Calculations on Pt (space group R-3m) with MS2 yield an average DOS within approximately ±0.2 eV of the Fermi level of 1.741 states/eV per atom and an average Fermi velocity of 3.726 10⁵ m/s.